First-principles data

formula; space group; theory; calculated electronic band gap [eV]
BaBi2S4; R-3m; HSE06; 1.67
TcLi3O4; I-42m; HSE06; 2.93
Eu2AsI; R-3m; r2SCAN; 0.00
Mn6As2Se3; R3m; HSE06; 1.01
Hg2LiO2; C2/m; r2SCAN; 1.53
RbCdInF6; Ima2; r2SCAN; 4.32
Lu2AgNbO6; Pnnm; HSE06; 3.85
clinopyroxene ZnSiO3; -; GW (G0W0@r2SCAN); 6.63